Computed values

ZrO2/Al3Ti interface | r²SCAN (remark: a learned potential made the glass) | work function of the parted electrode: 4.131 eV | unrelaxed work of separation: 2.127 J/m²
Al2O3/crystalline AlNi interface | r²SCAN (remark: a learned potential made the glass) | work function of the parted electrode: 4.360 eV | unrelaxed work of separation: 2.376 J/m²
Al2O3/crystalline Zr3AlN4 interface, with 2 O/nm² at the interface | r²SCAN (remark: a learned potential made the glass) | work function of the parted electrode: 4.489 eV | unrelaxed work of separation: 3.380 J/m²
HfO2/largely disordered Al3Ti interface, with 7 O/nm² at the interface | r²SCAN (remark: a learned potential made the glass) | work function of the parted electrode: 4.429 eV